First-principles data

EAM (force field) run on Fe2CoNi in P2/m, -0.8% biaxial strain in the (100) plane finished: volume = 11.3 Å³ per atom
SevenNet-l3i5 (machine-learned potential) run on Cd4HfSnO8 in P2/m, at 7.5 GPa finished: volume = 12.7 Å³ per atom
PET-OMat-S (machine-learned potential) run on orthorhombic titanium monoaluminide (TiAl) in Pmm2 finished: energy of formation = -0.25 eV per atom [observed: TiAl (P4/mmm): formation enthalpy -72.8 kJ/mol, or -0.3773 eV/atom (298 K)]
GGA-PBE run on Pt3Cd3In2 in Pmm2, -1% uniaxial strain along [010] finished: lattice constant a = 4.863 Å, lattice constant b = 6.073 Å, lattice constant c = 5.119 Å, density = 12.65 g/cm³, mean distance to the nearest neighbour = 2.857 Å, shortest distance from Cd to its first shell of neighbours = 2.880 Å